Crystal  System  Theory  Remark  log10(θ) at adsorption-desorption equilibrium for the intact molecule, 250 °C, reactions ignored
amorphous HfO₂ with 6.7×10¹⁴ OH/cm²  tetraisopropoxohafnium adsorbed on a full inhibitor layer of bis(dimethylamino)dimethylsilane (bound by SiMe2(NMe2)2 + H* → SiC4H12N* + C2H7N; 1.7 per nm²), less one molecule per cell,, A = 1.19 nm², P = 10 Pa  transition-state theory on HSE06-D3(BJ)//r2SCAN+rVV10  not checked against measurements; crowded by its periodic images; one patch of a glass that a learned potential made; with estimated vibrations  -1.0